Simulation summary

CaCd$_{2}$C$_{3}$N$_{6}$ [#12] was studied in optB88-vdW (remark: doubtful: it includes the strain energy of another functional's geometry), where its E$_{mix}$ (ref. CaCN$_{2}$ and CdCN$_{2}$, both R$\bar{3}$m) equals -0.651 meV per atom.